Simulation summary

Formula & Symmetry & System & Method & Result \\
\hline
Nb3WFe2 & P4/mmm & AFM stacking of FM (100) layers & r²SCAN & magnetic moment per atom 0.0 μB/atom \\
CdMgSTe & I-4m2 & - & r²SCAN & density of states within about 0.2 eV of the Fermi energy 0.056 states/eV per atom \\